First-principles data

Compound & Symmetry & Theory & Remark & Formation energy from the elements [eV/atom] & observed \\
\hline
rutile-type ZrO2 & P42/mnm & LDA & doubtful: it includes the strain energy of another functional's geometry & -3.7 & ZrO2 (phase not stated): formation enthalpy -259 kcal/mol (298 K) \\
rhombohedral LaSbIn$_2$O$_6$ & #155 & MACE-MPA-0 (machine-learned potential) & - & -2.0 & - \\